HSE06 hybrid DFT run on La2PSe (space group No. 123) (remark: doubtful: it includes the strain energy of another functional's geometry) finished: formation energy = -2.06 eV/atom
OFR2 run on TiCu2 (space group Cmcm) (remark: doubtful: it includes the strain energy of another functional's geometry) finished: formation energy = -0.11 eV/atom
BLYP+SOC run on Fr2GeCl4 (space group No. 139) finished: formation energy = -1.53 eV/atom
MACE-MPA-0 (machine-learned potential) run on ZrNbAlC (space group No. 186) finished: formation energy = -0.62 eV/atom